Simulation summary

According to GGA-PBEsol, Br3ClH3I2Na3 (space group Cm, #8) has a calculated electronic band gap of 3.5 eV. At the LMBJ level, As2Ga3InSb2 (space group Pm, #6) shows an orientationally averaged effective hole mass (harmonic average) of 0.132 m_e. According to PET-OMat-S (machine-learned potential), CaSc2Rh3 (space group P4/mmm) has a C44 of 41.54 GPa, a Poisson's ratio (Voigt–Reuss–Hill average) of 0.301, a longitudinal acoustic velocity (polycrystalline average) of 4.896 km s⁻¹, a v_t (polycrystal) of 2.611 km s⁻¹ and a θ_D^el of 331.9 K. At the PET-OMat-S (machine-learned potential) level, Ga6N5As (space group P31m) shows a Hill shear modulus of 84.51 GPa, a Young's modulus E in the Hill approximation of 209.9 GPa, a C11 of 256.0 GPa, a C12 of 85.65 GPa, a C13 of 62.42 GPa and a C33 of 288.4 GPa.